First-principles data

Q: What does r2SCAN+U give for Tc8Mn3Cd2Cu3O24 (Pm-3) (remark: the magnetic order is undecided)?
A: The highest magnetic moment on any atom is 4.07 μ_B, the J_s is 0.16 T and the ferromagnetic stabilization energy relative to the lowest competing magnetic order is -169 meV per magnetic atom.

Q: What does r2SCAN+rVV10 give for Ru2O2(SO4) (Pnma)?
A: The highest magnetic moment on any atom is 0.37 μ_B, the J_s is 0.00 T and the ferromagnetic stabilization energy relative to the lowest competing magnetic order is -44 meV per magnetic atom.

Task: estimate the DFT (r2SCAN) result for Na3CaW4N8 (R3m) (remark: the magnetic order is undecided).
Answer: highest magnetic moment on any atom 0.11 μ_B, J_s 0.06 T, Fermi-level spin polarization magnitude 49 % and ferromagnetic stabilization energy relative to the lowest competing magnetic order 3 meV per magnetic atom

Q: What does DFT (r2SCAN) give for AlMnBa2N3 (P-1)?
A: The highest magnetic moment on any atom is 3.55 μ_B, the J_s is 0.00 T and the ferromagnetic stabilization energy relative to the lowest competing magnetic order is -173 meV per magnetic atom.